1. Zr8Rh2CuAg [Pmma], superlattice period 2 + 2: PET-OMAD-S (machine-learned potential) bulk modulus 122 GPa
2. ordered Ba0.5Sr0.5Sb2 [P-1], superlattice period 2 + 2: r2SCAN meta-GGA average volume per atom 34.5 Å3/atom